{"formula": "SrMnSbF", "sg": "No. 129", "xc": "r²SCAN, by a search for non-collinear orders", "net magnetic moment (non-collinear calculation) [μB per formula unit]": 0.00}
{"formula": "Cs5Bi3B2S10", "sg": "P2/m", "case": "gap: HSE06, wavelength: 589, thickness: 500", "xc": "r²SCAN+rVV10 with independent particles and HSE06's gap, at 589 nm", "n(589 nm)": 2.71, "birefringence at 589 nm": 0.422}
{"formula": "Li₅GeN₃", "sg": "No. 20", "xc": "r²SCAN+rVV10", "density [g/cm^3]": 3.05, "E_hull (compound itself excluded from the hull) [meV per atom]": 22, "cohesive energy E_c [eV atom⁻¹]": 3.58, "experimental value": "Li5GeN3 (cubic, Ia-3): density 2.95 g/cm³"}
{"formula": "Si₅N₂Te₂Cl₁₀", "sg": "No. 1", "xc": "r²SCAN+D4", "net magnetic moment μ [Bohr magnetons per atom]": 0.00}
{"formula": "MnGe₄Te₅", "sg": "No. 156", "xc": "r2SCAN", "formation energy per atom [eV atom⁻¹]": -0.15}
{"formula": "NiFeSe₄", "sg": "No. 14", "xc": "r2SCAN", "formation energy per atom [eV atom⁻¹]": -0.30}
{"formula": "ScTi₃S₆", "sg": "No. 148", "xc": "r2SCAN", "volume per atom [A^3/atom]": 18.7}
{"formula": "HgBe₄S₅", "sg": "No. 82", "xc": "HSE06", "calculated smallest direct band-gap energy E_g,dir [eV]": 4.28}
{"formula": "Cs₂PoF₆", "sg": "No. 159", "xc": "HSE06", "formation energy per atom [eV atom⁻¹]": -2.59}
{"formula": "KNaS", "sg": "No. 189", "xc": "r2SCAN", "formation energy per atom [eV atom⁻¹]": -1.26}
{"formula": "MnO", "sg": "Pmn21", "case": "transition: Néel", "xc": "PBE force theorem, mean field", "Néel point from molecular-field theory with force-theorem exchange constants [K]": 821}
{"formula": "K₂Ti₆O₁₂S", "sg": "No. 12", "xc": "r²SCAN+rVV10", "B_0 [GPa]": 68}
{"formula": "TlPdSb₂O₈", "sg": "No. 2", "xc": "r2SCAN", "density [g/cm^3]": 7.75, "E_hull (compound itself excluded from the hull) [meV per atom]": 42, "cohesive energy E_c [eV atom⁻¹]": 3.95}
{"formula": "Na3Si5B36O12(BO3)", "sg": "Cm", "xc": "r²SCAN+rVV10", "density [g/cm^3]": 2.58, "E_hull (compound itself excluded from the hull) [meV per atom]": 45, "cohesive energy E_c [eV atom⁻¹]": 6.28}
{"formula": "CeCoCu", "sg": "No. 63", "xc": "r2SCAN", "formation energy per atom [eV atom⁻¹]": -0.02}
{"formula": "MnGeF8", "sg": "C2/c", "xc": "r²SCAN+U", "Li insertion capacity [mAh/g]": 94, "average voltage V_ave on Li uptake [V]": 5.68}